Computed values

Formula & Symmetry & System & Functional & Calculated electronic band gap [eV] & measured \\
\hline
Ba$_4$Ga$_4$Se$_{12}$Sn & P$\bar{4}$2$_1$c, No. 114 & based on the r²SCAN-rVV10 crystal structure & an optimally tuned hybrid with spin-orbit coupling & 2.96 & band gap 2.16 eV (tetragonal) \\